First-principles data

* H₄Pb₂CuO₄Cl₂ [P4mm], Br incorporated on the Cl sublattice (1-fold site), 1 in 4: MACE-MPA-0 (machine-learned potential) ΔE_sub 0.41 eV
* BiSbAs₂ [R3m], S incorporated on the As sublattice (next to 3 Sb), 1 in 14: rVV10 D(E) averaged from about 0.4 eV below to about 0.4 eV above EF 0.280 states/eV per atom